DFT results

* AlN(0001), with NH2 on three in four of the top Al atoms and NH3 on the rest, carrying the product of N-H* + RuCp2 → N-Ru(C5H5)* + CpH, H2 adsorbed, lateral cell area: 1.00 nm²: r2SCAN+rVV10 (remark: the polar slab has an unscreened field; the reference surface relaxed to a lower form) shortest distance from the molecule's H to the surface's N 2.82 Å, net Bader charge of the adsorbed molecule 0.00 e